| crystal | case | theory | remark | result |
|---|---|---|---|---|
| Al:HfO2 in the antipolar Pbca phase, 12.5 cation% Al, with compensating V_O on 3.12% of O sites | stress-free, one quasi-random Hf28Al4O62 cell | HSE06 on r2SCAN+rVV10 geometries | not checked against measurements | calculated band gap (counting any defect levels) 5.5 eV |
| the 180° domain wall on (11-20) in wurtzite GaN | the armchair inversion boundary, at +2% biaxial strain across the polar axis | r2SCAN+rVV10 | not checked against measurements; small changes of the gap are unreliable | calculated band gap (of a single domain, on the supercell's k-mesh) 2.1 eV; calculated band gap (with the walls, on the supercell's k-mesh) 2.1 eV; valence band edge relative to a single domain's 0.05 eV; conduction band edge relative to a single domain's 0.02 eV |
| Be-substituted polar orthorhombic Hf0.5Zr0.5O2 with Be on 3.12% of cation sites and 1.56% of the O sites vacant to compensate it | (001) film at +2% biaxial strain, one quasi-random Zr16Hf15BeO63 cell | PBEsol | not checked against measurements | calculated band gap (counting any defect levels) 3.8 eV |
| polar orthorhombic (space group No. 29) HfO2 co-substituted with Gd (6.25% of cation sites) and Ti (3.12% of cation sites) plus compensating O-site vacancies (1.56% of O sites) | stress-free, one quasi-random Hf29Gd2TiO63 cell | PBEsol | not checked against measurements; 4f levels left out | calculated band gap (counting any defect levels) 2.7 eV |
| HfO2, polar orthorhombic phase (Pca21) | (101) film at +3% biaxial strain | r2SCAN+rVV10 | not checked against measurements | calculated band gap 4.8 eV |
| rock-salt MgO | (001) film at +2% biaxial strain, space group I4/mmm | HSE06 on r2SCAN+rVV10 geometries | not checked against measurements | calculated band gap 6.3 eV |
| Hf0.5Zr0.5O2, polar orthorhombic phase (Pca21) | stress-free, one quasi-random Hf16Zr16O64 cell, uniform polarization reversal with oxygen crossing the cation planes, through Pbcm | HSE06 on r2SCAN+rVV10 geometries | - | calculated band gap (at the transition state) 5.7 eV |
| W-substituted orthorhombic Pca2_1 Hf0.5Zr0.5O2 (W on 6.25% of cation sites) compensated by vacancies on 3.12% of cation sites | stress-free, one quasi-random Zr15Hf14W2O64 cell | HSE06 on r2SCAN+rVV10 geometries | not checked against measurements | calculated band gap (counting any defect levels) 3.9 eV |
| silicon-doped zinc blende GaN, 12.5% of cation sites, with vacancy compensation on 4.17% of cation sites | stress-free, one quasi-random Ga40Si6N48 cell | LDA | the same calculation in HSE06 missed its lab check | calculated band gap (counting any defect levels) 1.3 eV |
| wz-AlN with In on 25% of all cation sites, ordered into alternate cation layers along c | stress-free, Al36In12N48 cell, uniform polarization reversal through the layered hexagonal structure | HSE06 on r2SCAN+rVV10 geometries | - | calculated band gap (at the transition state) 3.1 eV |
| tetragonal P42/nmc HfO2 with Ce substituting 6.25% of the cations | clamped to the polar phase's (111) plane at -1% biaxial strain, in its own lowest orientation, one quasi-random Hf30Ce2O64 cell | HSE06 on r2SCAN+rVV10 geometries | not checked against measurements; the tetragonal cell is distorted, and is tetragonal only on average | calculated band gap (counting any defect levels) 4.2 eV |
| antipolar Pbca-Hf0.5Zr0.5O2 with 3.12% of the host cations replaced by carbon | stress-free, one quasi-random Zr16Hf15CO64 cell | HSE06 on r2SCAN+rVV10 geometries | not checked against measurements | calculated band gap (counting any defect levels) 5.2 eV |
| wurtzite AlN alloyed with Sc at 27.1% of the cation sites | (0001) film at +1% biaxial strain, one quasi-random Al35Sc13N48 cell | r2SCAN+rVV10 | the same calculation in HSE06 missed its lab check | calculated band gap (counting any defect levels) 3.7 eV |
| h-BN-like Al0.67Sc0.33N with 8.33% B substitution on the cation sublattice, layers constrained to be planar | clamped to the wurtzite phase's (0001) plane at -2% biaxial strain, one quasi-random Al28Sc16B4N48 cell | HSE06 on r2SCAN+rVV10 geometries | this method missed its lab check | calculated band gap (counting any defect levels) 3.0 eV |
| polar orthorhombic (Pca21) HfO2 with Ca on 6.25% of the cation sites and Mo on 6.25% of the cation sites | stress-free, one quasi-random Hf28Ca2Mo2O64 cell | HSE06 on r2SCAN+rVV10 geometries | not checked against measurements | calculated band gap (counting any defect levels) 3.1 eV |
| tetragonal HfO2 in P42/nmc with Sn at 6.25% of the cation sites and uncompensated O vacancies at 3.12% of the O sites | stress-free, one quasi-random Hf30Sn2O62 cell | HSE06 | not checked against measurements; the tetragonal cell is distorted, and is tetragonal only on average | calculated band gap (counting any defect levels) 4.0 eV |